Simulation summary

crystal & space group & case & theory & remark & result \\
\hline
CaAu5 & P6/mmm & - & DFT-PBEsol & - & formation energy from the elements -0.40 eV per atom \\
ordered Hg$_{0.25}$Zn$_{0.75}$S$_{0.5}$Se$_{0.5}$ & Pm, #6 & under uniaxial strain of +3% in the [100] direction & DFT-PBEsol & - & minimum optical phonon frequency ω$_{min}$ at the Γ point (imaginary modes negative) 33.32 cm^-1 \\
AlBP2 & P3m1 & +1% uniaxial strain along [1-100] & DFT-PBEsol & - & strain energy per atom 0.869 meV atom⁻¹; uniaxial tensile stress (negative in compression) 1.799 GPa \\
CaPb2F6 & Immm & - & N12 & doubtful: it includes the strain energy of another functional's geometry & formation energy from the elements -2.95 eV per atom \\
Hf$_{3}$InN & Pmmm, #47 & - & DFT (LDA) & doubtful: it includes the strain energy of another functional's geometry & formation energy from the elements -0.97 eV per atom \\
Hf$_{2}$CN$_{4}$ & P-3m1, #164 & - & SCAN+rVV10 & - & harmonic average of the effective mass of holes over crystal directions 1.332 mₑ \\
CdSbI & P2$_{1}$/m, #11 & - & SCAN+rVV10 & - & cell volume per atom 38.5 Å³/atom \\
zirconium monotelluride & Fm-3m, #225 & - & MGGAC & - & density of states N(E) averaged over approximately E$_{F}$ ± 0.2 eV 0.992 states/eV per atom; mean carrier speed at the Fermi energy 5.821 10⁵ m/s \\
ordered Sn$_{0.875}$Si$_{0.125}$ & I-42m, #121 & - & GFN1-xTB (tight binding) & doubtful & minimum optical phonon frequency ω$_{min}$ at the Γ point (imaginary modes negative) -68.22 cm^-1 \\
ordered Rb$_{0.5}$Na$_{0.5}$Br & R-3m, #166 & - & hybrid DFT (HSE06) & - & minimum optical phonon frequency ω$_{min}$ at the Γ point (imaginary modes negative) 64.39 cm^-1 \\
ordered Cs$_{0.5}$K$_{0.5}$SbS$_{0.5}$Se$_{1.5}$ & P1, #1 & biaxially strained by -1.5% in the (001) plane & r2SCAN+D3(BJ)-ATM & - & calculated E$_{g}$^dir 1.906 eV \\
CaAuP & P63/mmc & - & DFT-PBEsol & - & formation energy from the elements -0.93 eV per atom \\
MgZnGa & F-43m, #216 & - & GAM & - & bulk elastic modulus 37 GPa \\
MoCo$_{4}$Al$_{3}$ & P4/mmm, #123 & - & SevenNet-0 (machine-learned potential) & - & C44 77.36 GPa; Poisson's ratio ν$_{H}$ in the Hill approximation 0.383; longitudinal sound velocity v$_{l}$ (polycrystalline) 6.199 km s⁻¹; v$_{t}$ (polycrystal) 2.699 km s⁻¹; θ$_{D}$ from elastic constants 392.4 K \\
Ni2RhAl & P4/mmm & - & DFT-PBEsol & - & density of states N(E) averaged over approximately E$_{F}$ ± 0.2 eV 1.077 states/eV per atom; mean carrier speed at the Fermi energy 2.877 10⁵ m/s; spin polarization near E$_{F}$ -2.77 %; VRH shear modulus G 86.26 GPa; polycrystalline Young's modulus (Hill) 228.0 GPa; C11 267.4 GPa \\
Au$_{3}$Ag & Pmm2, #25 & P = 3 GPa & hybrid DFT (HSE06) & without LO-TO splitting & highest optical phonon frequency at Γ 160 cm^-1 \\
SrCaPd2Au8 & Imm2 & - & hybrid DFT (HSE06) & - & calculated E$_{g}$ 0.00 eV \\
SnZn$_{4}$Se$_{5}$ & Imm2, #44 & - & DFT (LDA) & doubtful: it includes the strain energy of another functional's geometry & formation energy from the elements -0.51 eV per atom \\
LaCuGa2Al & I-4m2 & - & hybrid DFT (HSE06) & - & density of states N(E) averaged over approximately E$_{F}$ ± 0.2 eV 0.214 states/eV per atom \\
TaNiCu$_{4}$ & F-43m, #216 & - & hybrid DFT (HSE06) & - & minimum optical phonon frequency ω$_{min}$ at the Γ point (imaginary modes negative) 75.83 cm^-1 \\
BaAu$_{2}$Bi$_{2}$ & P2$_{1}$/m, #11 & - & hybrid DFT (HSE06) & - & formation energy from the elements -0.57 eV per atom \\
MgTaAu$_{2}$ & P4/mmm, #123 & - & DFT (r2SCAN) & - & density of states N(E) averaged over approximately E$_{F}$ ± 0.2 eV 0.557 states/eV per atom; mean carrier speed at the Fermi energy 6.702 10⁵ m/s; Drude ħω_p (rms average over x, y and z) 6.859 eV; Drude ħω_p (ab-plane component) 7.433 eV; ħω_p,c 5.536 eV; ρ$_{0λ}$ averaged over transport directions 8.080 10⁻¹⁶ Ω m² \\
epsilon-iron monosilicide & P2$_{1}$3, #198 & - & PET-OMAD-S (machine-learned potential) & - & cell volume per atom 10.7 Å³/atom \\
Cd$_{2}$LaZn$_{3}$ & P6/mmm, #191 & - & DFT (LDA) & - & formation energy from the elements -0.22 eV per atom \\